Calculated properties

PBEsol+U run on AgSnF6 in P-1, no. 2 finished: electronic permittivity = 2.80, ionic permittivity = 3.30, refractive index = 1.67, birefringence = 0.227, reflectance below the gap = 0.064, electronic polarisability = 10.8 Å³ per formula unit
r2SCAN with spin–orbit coupling run on Sr2AgAuO4 in C2/m, no. 12 finished: undoped conductivity over relaxation time (best conducting, 900 K) = 0.00071 ×10¹⁸ per Ω m s, undoped conductivity over relaxation time (second, 900 K) = 0.00062 ×10¹⁸ per Ω m s, undoped conductivity over relaxation time (third, 900 K) = 0.00014 ×10¹⁸ per Ω m s
r2SCAN with spin–orbit coupling run on Dy2NiAs2 in P63/mmc, no. 194, p-type conduction (remark: The undoped crystal's own electrons and holes change the coefficient by 10 μV/K or more up to 10²¹ per cm³ at 300 K, up to 10²¹ at 600 K and up to 10²¹ at 900 K, and the second set's often at heavier doping and lower temperature too. Those values, of which some even have their sign reversed, hang on the overlap, and on giving electrons and holes the same relaxation time. r2SCAN can close a real gap. In the DFT code and without spin-orbit coupling, HSE06 gives these bands no gap) finished: Seebeck coefficient at 900 K (doping 1e+18 per cm³) = -24 μV/K, Seebeck coefficient at 900 K (doping 1e+19 per cm³) = -24 μV/K, Seebeck coefficient at 900 K (doping 1e+20 per cm³) = -22 μV/K, Seebeck coefficient at 900 K (doping 1e+21 per cm³) = -9 μV/K
r²SCAN run on CaPdF4 in I4/mcm, no. 140, for T = 600 K finished: lattice thermal conductivity (a) = 2.8 W/(m K), lattice thermal conductivity (b) = 2.8 W/(m K), lattice thermal conductivity (c) = 3.6 W/(m K)
r2SCAN with spin–orbit coupling run on TaPtTe5 in Cmcm, no. 63 (remark: The undoped crystal's own electrons and holes change the coefficient by 10 μV/K or more up to 10²¹ per cm³ at 300 K, up to 10²¹ at 600 K and up to 10²¹ at 900 K, and the second set's often at heavier doping and lower temperature too. Those values, of which some even have their sign reversed, hang on the overlap, and on giving electrons and holes the same relaxation time. r2SCAN can close a real gap) finished: undoped conductivity over relaxation time (300 K) = 140 ×10¹⁸ per Ω m s, undoped conductivity over relaxation time (600 K) = 140 ×10¹⁸ per Ω m s, undoped conductivity over relaxation time (900 K) = 140 ×10¹⁸ per Ω m s
r²SCAN run on Zn3Ta2O8 in C2/c, no. 15, for T = 600 K finished: cubic forces at classical thermal displacements percent of harmonic = 24, four phonon percent of heat carrying phonons scattering = 14, tunnelling percent of conductivity = 21
r²SCAN run on HT-clinoenstatite magnesium metasilicate, for T = 300 K finished: lattice thermal conductivity = 8.4 W/(m K), isotopically pure lattice thermal conductivity = 8.5 W/(m K), lattice thermal conductivity in 100 nm grains = 5.7 W/(m K), lattice thermal diffusivity = 3.4 mm²/s, isochoric heat capacity = 2.49 MJ/(m³ K), heat capacity weighted anharmonic linewidth percent of frequency = 1.5 [measured: MgSiO3 (enstatite, Pbca): thermal conductivity = 4.34 W/(m K) (293 K)]
r²SCAN run on Mg2BN2Cl in Pbca, no. 61, for T = 300 K finished: cubic forces at classical thermal displacements percent of harmonic = 15, four phonon percent of heat carrying phonons scattering = 20, tunnelling percent of conductivity = 22